First-principles data

SCC-DFTB (tight binding) gives beta-tin silicon [I4_1/amd, no. 141] a mean density of states in a window of roughly ±0.2 eV centred on EF of 0.405 states/eV per atom and an average Fermi velocity of 10.79 10⁵ m/s.
r2SCAN meta-GGA gives the (10-10) surface of WCu5 intermetallic [P6_322, no. 182] (film thickness 11.7 Å) a mean density of states in a window of roughly ±0.2 eV centred on EF of 0.770 states/eV per atom.
DFT (PBEsol) predicts that HfMoN2 [P-6m2] has a mean density of states in a window of roughly ±0.2 eV centred on EF of 0.277 states/eV per atom, an average Fermi velocity of 2.505 10⁵ m/s, a modulus of rigidity (Hill average) of 196.4 GPa, a modulus of elasticity (Hill average) of 487.8 GPa, a c11 of 551.9 GPa and a c12 of 184.3 GPa.
DFT-LDA gives Mo3CrN4 [P-3m1] (remark: doubtful) a mean density of states in a window of roughly ±0.2 eV centred on EF of 0.511 states/eV per atom.
r²SCAN+rVV10 gives the (010) surface of NiAgCu2 [P21/m] (4.0 Å film) (remark: doubtful) a mean density of states in a window of roughly ±0.2 eV centred on EF of 0.646 states/eV per atom.
DFT-LDA gives TaSnSe4 (tantalum tin selenide) [P2/m, no. 10] a mean density of states in a window of roughly ±0.2 eV centred on EF of 0.435 states/eV per atom.
revPBE gives the Ti2VC2N (110) surface [I4mm, no. 107] (film thickness 4.2 Å) a mean density of states in a window of roughly ±0.2 eV centred on EF of 0.470 states/eV per atom.
PBE+D3(BJ) gives a sheet of SnNbVS6 [Cm] (2 layers) a mean density of states in a window of roughly ±0.2 eV centred on EF of 0.404 states/eV per atom, a spin polarization around the Fermi energy of 19.86 % and a largest local spin magnetic moment μ_spin of 0.820 μB.
RPBE predicts that TiAl2 intermetallic [Cmmm, no. 65] has a mean density of states in a window of roughly ±0.2 eV centred on EF of 0.447 states/eV per atom.
r²SCAN+SOC predicts that HfTi2NbN4 (hafnium titanium niobium nitride) [C2/m, no. 12] has a mean density of states in a window of roughly ±0.2 eV centred on EF of 0.369 states/eV per atom.
DFT-LDA predicts that hcp Pb [P63/mmc] has a mean density of states in a window of roughly ±0.2 eV centred on EF of 0.508 states/eV per atom and an average Fermi velocity of 12.29 10⁵ m/s.
DFT-LDA gives the (11-20) surface of BaGa4Sn intermetallic [P3m1, no. 156] (film thickness 7.1 Å) a mean density of states in a window of roughly ±0.2 eV centred on EF of 0.251 states/eV per atom.